First-principles data

formula	symmetry	theory	Sn 5p orbital occupancy per atom	Sn 5p-band center vs. E_F (occupied states) [eV]
Ag1 Sn1 Tm1	P-62m	DFT-r2SCAN	3.3	-2.73